First-principles data

Formula	Symmetry	Case	Theory	Remark	Result
CaCu2As2	P-3m1	(11-20) surface, 6.0 Å film	DFT-PBEsol	-	surface energy 0.9 J/m²
Sc₅GaN₆	No. 47	O atom occupying a N lattice site (ON) (site 2 of 4), 1-in-24 replacement	MACE-MPA-0 (machine-learned potential)	-	substitution energy -3.6 eV
Hf₅Co₄Pd	No. 123	-	r²SCAN+rVV10	doubtful: it includes the strain energy of another functional's geometry	formation energy -0.5 eV per atom
Sc₂Pt₃Al	No. 166	neutral Al-on-Pt antisite defect (AlPt), 24-atom host supercell	DFT-r2SCAN	-	mean outward shift of the defect site's first shell of neighbours -0.004 Å; largest shift of a host atom 0.186 Å
InSiS₃	No. 162	-	PET-MAD-S 1.6+D3(BJ) (machine-learned potential)	-	elastic constant C44 7.98 GPa; Poisson's ratio (Hill average) 0.267
La₂Ni₄GeSb₃	No. 115	Si atom occupying a Sb lattice site (SiSb) (4-fold site), 1-in-12 replacement	DFT (LDA)	doubtful: it includes the strain energy of another functional's geometry	substitution energy -0.5 eV
beta-OsP4	P-1	-	B3LYP	-	onset of strong absorption (10 per μm) 3.011 eV; reflectance at 589 nm 34.16 %; refractive index at 589 nm 3.813; extinction coefficient at 589 nm 0.000; refractive index at 193 nm 3.056; extinction coefficient at 193 nm 3.106
BaAuZn₂Ge	No. 107	In atom occupying an Au lattice site (InAu), 1-in-5 replacement	r²SCAN+SOC	-	density of states within about 0.4 eV of the Fermi level 0.347 states/eV per atom
ScSbSe₂Te	No. 8	sheet, number of layers: 2	PET-OMat-S+D3(BJ) (machine-learned potential)	-	cleavage energy 0.4 J/m²
Nb₅TiC₆	No. 12	neutral C vacancy (VC) (site 2 of 2), 36-atom host supercell	DFT-r2SCAN	-	density of states within about 0.4 eV of the Fermi level 0.329 states/eV per atom
BaSrAl₂Nb₂O₁₀	No. 5	-	DFT (LDA)	doubtful: it includes the strain energy of another functional's geometry	formation energy -3.3 eV per atom
CdAlBiTe	R3m	-	DFT-HSE06	-	calculated widest gap near the Fermi level 0.573 eV; calculated gap between filled and empty levels 0.573 eV